Calculated properties

## TiGe2O6 (C2), (001) surface, 5.9 Å film
DFT-HSE06 results
calculated minimum direct energy gap: 4.509 eV

## TiSiO₄ (Cmmm, #65)
DFT-PBE results
calculated minimum direct energy gap: 1.105 eV